Computed values

## UPt3 (P63/mmc), (0001) surface, 9.9 Å film
LDA results
N(E) within ~0.2 eV of EF: 1.900 states/eV per atom
electron spin polarization in an energy window around EF: 75.67 %
largest on-site spin moment: 1.518 Bohr magnetons

## InGaSeTe, Cd incorporated on the In sublattice (CdIn) in a sheet, 1 out of 9
r²SCAN+rVV10 results
remark: doubtful
electron work function: 5.2 eV

## Hf2TiSnS8 (C2/m), freestanding sheet, thickness of 2 layers
rVV10 results
cleavage energy: 0.4 J/m²

## Nb3Mo5 (Im-3m)
PET-OMAD-S (machine-learned potential) results
formation energy from the elements: -0.1 eV/atom

## LaSnSe (I4/mmm), (100) slab, t_film = 6.3 Å
r²SCAN+SOC results
N(E) within ~0.2 eV of EF: 0.527 states/eV per atom

## MnPd9Au2 (P4/mmm), Zn incorporated on the Au sublattice (ZnAu), 1 out of 4
r2SCAN results
N(E) within ~0.4 eV of EF: 0.876 states/eV per atom
electron spin polarization in an energy window around EF: -9.04 %
largest on-site spin moment: 4.279 Bohr magnetons

## Hf2NiP (P21/m)
MACE-MPA-0 (machine-learned potential) results
atomic volume: 16 A^3/atom

## V2Ir3Al (P4/mmm), Cd incorporated on the Al sublattice (Cd_Al), 1 out of 4
r²SCAN+SOC results
N(E) within ~0.4 eV of EF: 0.813 states/eV per atom

## MgRuIn2 (Cmcm), Fe incorporated on the Ru sublattice (FeRu), 1 out of 6
PBEsol results
substitution energy: 0.8 eV

## IrGaGe2 (Cmcm), (110) slab, t_film = 3.6 Å
r2SCAN results
surface energy per unit area: 0.9 J/m²

## ScSe2, (001) slab, around 10 angstroms thick, outermost selenium swapped out for sulfur
HSE06 results
computed electronic band gap: 2.0 eV

## MgY2N (P63/mmc), neutral Mg vacancy (VMg), 32-site supercell, all Δμ = 0 relative to the elemental phases
r²SCAN+D3(BJ) results
formation energy E_f: 1.5 eV

## Nb2PtSi2 (P4/mbm), neutral Nb vacancy, 30-atom cell, from the pure elements
optB86b-vdW results
remark: doubtful: it includes the strain energy of another functional's geometry
formation energy E_f: 1.4 eV

## delafossite YCuO2 (R-3m), Ba substituting for Y, 1 in 7
r2SCAN results
M_tot per cell: 1 Bohr magnetons
largest on-site spin moment: 0.126 Bohr magnetons

## NiAs-type BaO (P63/mmc), Lu substituting for Ba, 12.5% Lu
GAM results
remark: doubtful
M_tot per cell: 1 Bohr magnetons

## KNa2NiO2 (I4/mmm), Mn incorporated on the Ni sublattice (MnNi), 1 out of 5
HISS results
M_tot per cell: 8 Bohr magnetons
largest on-site spin moment: 3.478 Bohr magnetons